Computed values

zirconium titanate (ZrTiO4) [I-4m2], Bi-on-Ti substitution, under -1% of biaxial strain in the (001) plane, 1 in 5; PBE (remark: doubtful: it includes the strain energy of another functional's geometry); energy of substitution: 7.2 eV